Computed values

monoclinic ZrTi$_5$C$_2$N$_2$ (space group C2) | vdW-DF2 | density of states within about 0.2 eV of the Fermi level 0.873 states/eV per atom
hexagonal Ru$_3$Co (space group P$\bar{6}$m2), +2% (0001) biaxial strain, out-of-plane dimension fixed | LDA | density of states within about 0.2 eV of the Fermi level 1.295 states/eV per atom | mean Fermi velocity 3.423 10⁵ m/s
rhombohedral CoRu (space group R$\bar{3}$m), cell parameters taken from CoFe | PBEsol (remark: doubtful) | density of states within about 0.2 eV of the Fermi level 1.152 states/eV per atom
hexagonal manganese monotelluride (MnTe) (space group P6$_3$/mmc), applied [11$\bar{2}$0]–[0001] shear of +6.75% | WC (remark: doubtful) | density of states within about 0.2 eV of the Fermi level 0.347 states/eV per atom
orthorhombic Ge$_5$C$_3$ (space group Pmm2) | LDA | density of states within about 0.2 eV of the Fermi level 0.076 states/eV per atom
trigonal TiCoNiSi$_6$ (space group P3m1), uniaxial strain ε = +2% along [1$\bar{1}$00] | PBE (remark: doubtful: the average over energy may be far from the value at the Fermi level itself, and can even change the other way) | density of states within about 0.2 eV of the Fermi level 0.257 states/eV per atom
fcc metallic silver | PBEsol (remark: doubtful) | density of states within about 0.2 eV of the Fermi level 0.263 states/eV per atom
hexagonal GaBNSb (space group P$\bar{6}$m2) | r2SCAN+D4 | density of states within about 0.2 eV of the Fermi level 0.050 states/eV per atom